Simulation summary

Compound  Symmetry  System  Method  Ionisation energy [eV]
chalcopyrite BeSnAs2 (001)  I-42d, No. 122  outermost layer a half layer of As, subsurface BeSn, from the bulk band edges  DFT-r2SCAN  5.2
Ag2HgI4  I-4  (110) surface, ending in half a plane of AgI2 over I, from the bulk band edges  r2SCAN+rVV10  6.5
CuInGeSe4 (001)  I-4, No. 82  outermost layer Ge, subsurface 2 Se, from the bulk band edges  DFT-HSE06  5.7
SnGeTe2  R-3m  (10-14) surface, ending in SnGeTe2 over SnGeTe2, from the bulk band edges  r2SCAN+rVV10  4.0